compound; space group; theory; modulus of rigidity [GPa]; Young's modulus [GPa]
SnWMo2O8; P-1; r2SCAN; 109; 283
B1 Hf1 In1 Ir6; P4/nmm; r2SCAN; 137; 354
Ge1 Hg2 Te4; Pc; r²SCAN+rVV10; 16; 40
CaNiSn3; I4mm; r2SCAN; 20; 53